Calculated properties

When the S-B pair (SC–BSi) in 4H-SiC [P6_3mc] (4H polytype, charge 0, spin 1/2, on the hexagonal site of C and the hexagonal site of Si, about Cs symmetry, nucleus: C with 4 Si at 1.84 to 1.89 Å, 1.84 Å from the atom with the most spin) is calculated with DD-PBE0 on HSE06 geometries (remark: the cell is far too small for this state; sensitive to the k-mesh; rough, as it's sensitive to the k-mesh), the isotropic HFCC for ¹³C is 38.2 MHz and the dipolar ¹³C hyperfine coupling constant T (A∥ = a_iso + 2T) is -0.51 MHz.
We ran r²SCAN on HSE06 geometries on the O–vacancy pair (VC–OC) in cubic diamond (C) (charge +1, spin 1/2, about Cs symmetry, nucleus: C with 4 C at 1.54 to 1.56 Å, 2.43 Å from the atom with the most spin, mean of 2 alike) (remark: may be spin-contaminated; in a test radical the isotropic part was over 25% off the all-electron value) and found that its isotropic HFCC for ¹³C is 31.7 MHz and its dipolar ¹³C hyperfine coupling constant T (A∥ = a_iso + 2T) is 4.75 MHz.